ditantalum nitride (Ta₂N) (No. 162), V_N–H complex, lowest-energy N site, H coordinated to 6 Ta by DFT (r2SCAN) => shortest H-Ta distance 2.15 Å, distance of H from the nearest ideal N site (a vacated one) 0.00 Å